Simulation summary

DFT (r2SCAN) run on CaPt₃Si (100) surface (I4mm, no. 107), film thickness 8.0 Å finished: nearest-neighbor distance averaged over all atoms = 2.434 Å, geometric slab thickness excluding atomic radii = 6.550 Å, minimum nearest-neighbour distance = 2.260 Å
DFT (PBEsol) run on Ti₃Te₄, (110) slab, thickness ≈ 7 Å, Se substituted for the outermost Te finished: nearest-neighbor distance averaged over all atoms = 2.581 Å, out-of-plane distance between the outermost atoms = 6.127 Å, distance from a substituted site to the nearest host atom in the film = 2.495 Å
DFT (r2SCAN) run on Sc₃Co₂Zn (110) surface (P4/mmm, no. 123), film thickness 8.7 Å finished: nearest-neighbor distance averaged over all atoms = 2.617 Å, geometric slab thickness excluding atomic radii = 6.816 Å, minimum nearest-neighbour distance = 2.466 Å
DFT (r2SCAN) run on PdCrO4 (Cmmm), (010) surface, 9.5 Å film finished: nearest-neighbor distance averaged over all atoms = 1.902 Å, geometric slab thickness excluding atomic radii = 8.601 Å, minimum nearest-neighbour distance = 1.824 Å